{"compound": "amorphous-phase InGaZnO4", "system": "O atom (bonded to 2 In and 2 Ga; 3.98 Å from the defect) at interstitial H (charge -1; as a hydroxyl; nearest metals Ga at 2.4 Å, Zn at 2.6 Å, In at 2.8 Å, Ga at 3.1 Å and Zn at 3.3 Å)", "method": "r2SCAN", "remark": "not checked against measurements; a learned potential made the glass; metals trap two of the electrons, and in HSE06 such forms are almost never as stable as charge +1; includes a lasting rearrangement of the glass; without the cell's charged background, about 0.2 eV higher per unit of positive charge; with the core hole its sign may differ", "O 1s BE shift (initial state only) vs. mean O BE of the defect-free film [eV]": 0.24, "initial-state oxygen 1s core-electron binding energy minus that of the same atom without the defect [eV]": -0.36}